Calculated properties

Task: estimate the DFT-r2SCAN result for Cs5Ga2 (P4/mmm).
Answer: ρ 2.48 g cm⁻³, energy above the lowest-energy combination of other phases 35 meV atom⁻¹, E_coh per atom 1.37 eV/atom and DOS at the Fermi level 0.47 per eV per atom

Q: What does DFT-HSE06 give for CsGaGe28P4 (F-43m)?
A: The net magnetization is 0.00 μB/atom.

Q: What does r²SCAN+rVV10 give for SnS (P2_13)?
A: The bulk modulus is 27 GPa.
When SnS (alpha) is measured, the bulk modulus is 36.6 GPa.

Q: What does DFT-PBEsol give for Mg2HfTiN4 (R-3m)?
A: The ρ is 6.60 g cm⁻³ and the energy above the lowest-energy combination of other phases is 32 meV atom⁻¹.

Q: What does DFT-r2SCAN give for NaBaBr3 (Pnma)?
A: The ρ is 4.10 g cm⁻³ and the E_coh per atom is 3.65 eV/atom.

Q: What does DFT-r2SCAN give for γ-Mg2GeO4 (temperature: 300)?
A: The κph ∥ c (300 K, BTE, r2SCAN) is 34.52 W m-1 K-1.

Q: What does r²SCAN+rVV10 give for Mg3HgTe4 (I-42m)?
A: The bulk modulus is 40 GPa.

Task: estimate the r²SCAN+U result for Sr2MgWO6 (I4/m).
Answer: ΔHf -3.01 eV/atom

Task: estimate the DFT-r2SCAN result for Cs6GaO3 (Immm).
Answer: mean atomic volume 62.8 Å3/atom

Task: estimate the r²SCAN+U result for NbMoO4 (P2_12_12).
Answer: net magnetization 0.00 μB/atom

Task: estimate the DFT-r2SCAN result for La2Dy3Ge4 (P2_1/c).
Answer: mean atomic volume 25.8 Å3/atom

Q: What does r²SCAN+U with the gap of HSE06, with independent particles give for CuCo2O4 (I4_1/amd)?
A: The 248 nm k value of the film is 1.19 and the Re(ñ) of the film at 248 nm is 3.11.

Task: estimate the DFT-r2SCAN result for La4Ge3 (I-43d) (remark: only rough, in a semimetal).
Answer: ratio of the second-largest to the largest principal plasma energy 1

Q: What does HSE06+D3 give for ZrSnO3 (R-3)?
A: The highest zone-centre vibrational wavenumber from HSE06, excluding the LO shift is 689 cm⁻¹, the strongest IR line intensity normalized to the sum of all IR intensities, calculated with HSE06 is 39 %, the IR intensity of the strongest mode (HSE06) is 2386 km/mol per formula unit and the total IR intensity per unit volume (HSE06) is 74.53 km/mol per Å³.

Task: estimate the DFT-r2SCAN result for Be3Si2O7 (R32).
Answer: bulk modulus 102 GPa

Task: estimate the DFT-r2SCAN result for Re3CoO (P-3m1).
Answer: net magnetization 0.00 μB/atom

Task: estimate the r²SCAN+U result for Be19CrO20 (P4_2/mmc).
Answer: shear elastic modulus 151 GPa and Young's modulus E 369 GPa

Q: What does DFT-r2SCAN give for Mg2SnGeSb4 (I-4)?
A: The shear elastic modulus is 20 GPa and the Young's modulus E is 51 GPa.

Task: estimate the DFT-r2SCAN result for AgGa2Si2AsP4 (C2).
Answer: ρ 4.12 g cm⁻³, energy above the lowest-energy combination of other phases 6 meV atom⁻¹ and E_coh per atom 3.72 eV/atom

Q: What does DFT-r2SCAN give for V4CrRu (Cmmm)?
A: The ρ is 7.68 g cm⁻³, the energy above the lowest-energy combination of other phases is 18 meV atom⁻¹, the E_coh per atom is 4.98 eV/atom and the DOS at the Fermi level is 0.44 per eV per atom.

Q: What does ensemble Monte Carlo (on r²SCAN's valleys corrected by HSE06) give for MgCdS2 (Pmc21)?
A: The drop in electron drift velocity from its peak to its value at twice the peak field is 32 %, the maximum of the electron velocity–field curve is 1.82 10⁷ cm/s, the electric field to reach 90% of the maximum electron drift velocity is 90 kV/cm, the longitudinal electron mobility (∥ E, Monte Carlo) is 290 cm² V⁻¹ s⁻¹, the threshold field Eth for peak electron velocity is 120 kV/cm and the mean electron energy ⟨E⟩ (F = 100 kV/cm) is 0.252 eV.

Q: What does r²SCAN, from the Fermi surface give for Pd2Ga2Al (P-3m1)?
A: The mean intraband plasma frequency is 5.85 eV.

Q: What does HSE06+D3 give for ZnGa4Se5 (P3m1)?
A: The net magnetization is 0.00 μB/atom.

Task: estimate the r²SCAN, at 300 K with vibrations result for V3Cr3GaGe (Ia-3).
Answer: r2SCAN volume at 300 K including vibrational effects 13.56 Å3/atom